{"formula": "benitoite-type KMgP3O9", "case": "positive charge carriers (holes)", "xc": "HSE06+SOC", "peak relaxation-time-normalized power factor at 300 K [×10¹⁰ W/(m K² s)]": 12, "peak relaxation-time-normalized power factor at 600 K [×10¹⁰ W/(m K² s)]": 20, "peak relaxation-time-normalized power factor at 900 K [×10¹⁰ W/(m K² s)]": 23}
{"formula": "ScB3O6", "sg": "C2", "case": "electrons", "xc": "HSE06+SOC", "peak relaxation-time-normalized power factor at 300 K [×10¹⁰ W/(m K² s)]": 8.5, "peak relaxation-time-normalized power factor at 600 K [×10¹⁰ W/(m K² s)]": 15, "peak relaxation-time-normalized power factor at 900 K [×10¹⁰ W/(m K² s)]": 20}